DFT results

Crystal  Case  Method  QTAIM charge of the reacting In atom in the transition state [e]  QTAIM charge of the reacting P atom in the transition state [e]  QTAIM charge of the reacting C atom in the transition state [e]  QTAIM charge of the reacting F atom in the transition state [e]
clean InP(110)  etch step CF4(g) → CF3 (on 1 P) + F (on 1 In) (CF4 breaking its C-F bond), in-plane supercell area: 1.47 nm2  r2SCAN+rVV10  1.10  -0.71  2.20  -0.68